DFT results

According to DFT-r2SCAN, Zr3As4 (No. 220) (ε_[001] = -2.4%, uniaxial) has a computed E_gap of 0.00 eV.

At the SCAN+rVV10 level, Rb3NbO4 (No. 121) (remark: doubtful: it includes the strain energy of another functional's geometry) shows a ΔEf of -2.39 eV per atom.

According to PET-MAD-S 1.6 (machine-learned potential), ordered SrPt2Ga1.5Al0.5 (No. 115) (ε_[001] = +2%, uniaxial) has an atomic volume of 19.9 A^3/atom.

According to DFT-r2SCAN, CsSbH (C2/m) has an average distance from the Sb site to the atoms in its nearest-neighbour shell of 1.749 angstrom.